DFT results

Formula	Space group	Case	Theory	E_vac − E_CBM [eV]
LiBeAs	#129	(100) surface plane, 9.4 Å film	GGA-PBE	3.15